First-principles data

TeSe2 (P1) by DFT (PBE) (remark: doubtful: the cell and its end members may not have kept one structure) → mixing enthalpy (reference states: Te and Se, both in space group P3121) -9.669 meV/atom
TeSe (C2) by PBEsol+D3(BJ) (remark: doubtful: it relaxed to a cell whose proportions differ from the given one's by over 8%) → mixing enthalpy (reference states: Te and Se, both in space group P3121) -20.25 meV/atom
TeSe5 (P1) by PW91 (remark: doubtful: it includes the strain energy of another functional's geometry) → mixing enthalpy (reference states: Te and Se, both in space group P3121) 5.114 meV/atom
Te4Se5 (P1) by SevenNet-l3i5+D3(BJ) (machine-learned potential) (remark: doubtful: the cell and its end members may not have kept one structure) → mixing enthalpy (reference states: Te and Se, both in space group P3121) -23.42 meV/atom